First-principles data

Task: estimate the r2SCAN+D4 result for rhombohedral Li5BiS4 (R-3m).
Answer: density 3.42 g/cm³ and energy above competing phases 21 meV/atom

Task: estimate the r2SCAN+rVV10 result for monoclinic EuGaF5 (P21).
Answer: density 6.14 g/cm³, energy above competing phases 6 meV/atom and cohesive energy 4.88 eV/atom

Task: estimate the r2SCAN+U+rVV10 result for monoclinic Cr2GeO6 (P21).
Answer: density 5.37 g/cm³ and states at Fermi level 0.08 per eV per atom

Task: estimate the r2SCAN result for cubic SrCaPd (F-43m).
Answer: density 4.08 g/cm³, energy above competing phases 70 meV/atom, cohesive energy 3.09 eV/atom and states at Fermi level 0.28 per eV per atom

Q: What does r2SCAN give for hexagonal PrAuPb (P63/mmc)?
A: The density is 11.25 g/cm³, the energy above competing phases is 136 meV/atom and the states at Fermi level is 0.28 per eV per atom.

Q: What does r2SCAN+rVV10 give for rhombohedral V9O8Cl2 (R-3m)?
A: The density is 5.16 g/cm³ and the cohesive energy is 5.82 eV/atom.

Q: What does r2SCAN give for rhombohedral MgMnO3 (R3c)?
A: The density is 4.49 g/cm³, the energy above competing phases is 59 meV/atom and the cohesive energy is 5.09 eV/atom.

Q: What does r2SCAN+U give for tetragonal FeVO4 (I-4)?
A: The density is 2.17 g/cm³ and the energy above competing phases is 60 meV/atom.
As measured, FeVO4 (P-1) has a density of 3.6 g/cm³.

Task: estimate the r2SCAN result for tetragonal CsMgSb (P4/nmm).
Answer: density 4.21 g/cm³ and cohesive energy 2.39 eV/atom

Task: estimate the r2SCAN+U result for NaFe2O3 (P21/m).
Answer: density 4.78 g/cm³ and energy above competing phases 15 meV/atom

Q: What does r2SCAN give for tetragonal LiMn2Ir4Si2 (I4/mmm)?
A: The density is 11.69 g/cm³, the cohesive energy is 5.61 eV/atom and the states at Fermi level is 0.461 per eV per atom.

Q: What does r2SCAN give for orthorhombic ReIr (Pmma) (no spin)?
A: The density is 21.98 g/cm³, the cohesive energy is 7.65 eV/atom and the states at Fermi level is 0.45 per eV per atom.

Task: estimate the r2SCAN result for NaGaS2 (I-42d).
Answer: density 2.86 g/cm³, energy above competing phases -50 meV/atom and cohesive energy 3.59 eV/atom

Task: estimate the r2SCAN result for monoclinic TlThF5 (P21/m).
Answer: density 7.38 g/cm³ and cohesive energy 5.48 eV/atom

Task: estimate the r2SCAN result for pseudobrookite-type CoTi2O5.
Answer: density 4.29 g/cm³, energy above competing phases -2 meV/atom and cohesive energy 6.33 eV/atom

Task: estimate the r2SCAN+rVV10 result for trigonal Ca2Mg3CdAs4 (P3m1).
Answer: density 4.04 g/cm³, energy above competing phases -3 meV/atom and cohesive energy 3.38 eV/atom

Q: What does r2SCAN+rVV10 give for trigonal K2PtC2 (P-3m1)?
A: The density is 4.26 g/cm³, the energy above competing phases is -47 meV/atom and the cohesive energy is 4.82 eV/atom.

Task: estimate the r2SCAN result for tetragonal CsMnTe2 (I-4m2).
Answer: density 4.84 g/cm³, energy above competing phases 155 meV/atom, cohesive energy 2.88 eV/atom and states at Fermi level 0.40 per eV per atom

Task: estimate the r2SCAN+U result for orthorhombic KLiWCl6 (Pmmm).
Answer: density 2.92 g/cm³ and energy above competing phases 137 meV/atom

Task: estimate the r2SCAN+rVV10 result for cubic AgCrS2 (Fd-3m).
Answer: density 5.46 g/cm³, energy above competing phases 66 meV/atom and cohesive energy 3.94 eV/atom

Q: What does r2SCAN give for rhombohedral NaLaRu2O6 (R32)?
A: The density is 6.54 g/cm³, the energy above competing phases is 24 meV/atom, the cohesive energy is 5.40 eV/atom and the states at Fermi level is 0.30 per eV per atom.

Q: What does r2SCAN give for CuZnO2 (Pmma)?
A: The density is 6.88 g/cm³, the energy above competing phases is 91 meV/atom and the cohesive energy is 3.87 eV/atom.

Q: What does r2SCAN+U give for tetragonal Li2RaCoO4 (I-42m)?
A: The density is 5.53 g/cm³ and the energy above competing phases is 93 meV/atom.

Task: estimate the PBE result for tetragonal MnCo (I41/amd).
Answer: density 8.58 g/cm³, energy above competing phases 73 meV/atom, cohesive energy 4.47 eV/atom and states at Fermi level 1.23 per eV per atom